Computed values

- BaAl2As2O7 [R32]: r²SCAN elastic shear modulus 26 GPa, tensile modulus 68 GPa
- orthorhombic PtCuAl [Pnma, #62]: r²SCAN elastic shear modulus 56 GPa, tensile modulus 153 GPa
- tetragonal Y2NiAl4Si2 [I4/mmm, #139]: r²SCAN elastic shear modulus 71 GPa, tensile modulus 172 GPa
- LiF [Fm-3m]: r²SCAN elastic shear modulus 58 GPa, tensile modulus 139 GPa [measured: shear modulus 45.8 GPa (300 K, sqrt(C44(C11-C12)/2) from single-crystal constants), Young's modulus 110 GPa]
- trigonal Tl2TiF6 [P-3m1, #164]: r²SCAN elastic shear modulus 11 GPa, tensile modulus 30 GPa
- trigonal Ba3Ti3O6(BO3)2 [P31m, #157]: r²SCAN elastic shear modulus 48 GPa, tensile modulus 128 GPa
- hexagonal HfO [P-62m, #189]: r²SCAN elastic shear modulus 140 GPa, tensile modulus 347 GPa
- orthorhombic CdInCl3 [Pnma, #62]: r2SCAN+rVV10 elastic shear modulus 11 GPa, tensile modulus 29 GPa
- hexagonal Tm3Lu3PtBi2 [P-62m, #189]: r²SCAN elastic shear modulus 37.3 GPa, tensile modulus 95 GPa
- tetragonal K4Cd2SnAs4 [I-42m, #121]: r²SCAN elastic shear modulus 12 GPa, tensile modulus 31 GPa
- hexagonal Pd6Sn2Ge [P-62m, #189], NM calculation: r²SCAN elastic shear modulus 41 GPa, tensile modulus 112 GPa
- Ti3PO2 [Cmcm]: PBE elastic shear modulus 79 GPa, tensile modulus 206 GPa
- MgPO3F [R-3]: r2SCAN+rVV10 elastic shear modulus 37 GPa, tensile modulus 87 GPa
- orthorhombic CsNaF2 [Cmcm, #63]: r²SCAN elastic shear modulus 8.4 GPa, tensile modulus 23 GPa
- LuPt2 [Fd-3m]: r²SCAN elastic shear modulus 80 GPa, tensile modulus 211 GPa
- hexagonal CoNiSi [P-62m, #189]: PBE elastic shear modulus 57.9 GPa, tensile modulus 158 GPa
- trigonal NiCoSe2 [P-3m1, #164]: r²SCAN elastic shear modulus 30 GPa, tensile modulus 81 GPa
- rhombohedral CoAlO3 [R-3, #148]: r²SCAN elastic shear modulus 158 GPa, tensile modulus 396 GPa
- hexagonal La2Ir9Pb2B4 [P6/mmm, #191]: r²SCAN elastic shear modulus 73 GPa, tensile modulus 192 GPa
- B8 BaO: r²SCAN elastic shear modulus 30 GPa, tensile modulus 79 GPa [measured: BaO (rock salt, Fm-3m): shear modulus 36.7 GPa (280 K, adiabatic, Hill average of single-crystal constants, ultrasonic pulse)]
- tetragonal Cu2Be4S3 [P-4m2, #115]: PBE elastic shear modulus 36 GPa, tensile modulus 96 GPa
- tetragonal U2Co2In [P4/mbm, #127]: r²SCAN elastic shear modulus 20 GPa, tensile modulus 57 GPa
- Sc3In5Sn4 [Pmmm]: r²SCAN elastic shear modulus 23 GPa, tensile modulus 63 GPa
- orthorhombic CsPr2Ag3Te5 [Cmcm, #63]: r2SCAN+rVV10 elastic shear modulus 19 GPa, tensile modulus 48 GPa
- hexagonal Pt3B2 [P63/mmc, #194], NM calculation: r²SCAN elastic shear modulus 60 GPa, tensile modulus 167 GPa
- BiAuTe2 [P3m1]: r2SCAN+rVV10 elastic shear modulus 11 GPa, tensile modulus 32 GPa
- tetragonal EuBe2Ge2 [P4/nmm, #129]: r²SCAN elastic shear modulus 59.2 GPa, tensile modulus 143 GPa
- orthorhombic GdPt [Pnma, #62]: PBE elastic shear modulus 31 GPa, tensile modulus 84 GPa
- monoclinic NaRe3O2N4 [C2/c, #15]: r²SCAN elastic shear modulus 56 GPa, tensile modulus 144 GPa
- U3O8 [Cmmm]: r2SCAN+U elastic shear modulus 65 GPa, tensile modulus 174 GPa [measured: U3O8 (Amm2): Young's modulus 172.2 GPa (293 K)]
- orthorhombic VCoB3 [Cmcm, #63]: r²SCAN elastic shear modulus 223 GPa, tensile modulus 539 GPa
- monoclinic Na3BiZn2O6 [C2/m, #12]: r²SCAN elastic shear modulus 57.4 GPa, tensile modulus 146 GPa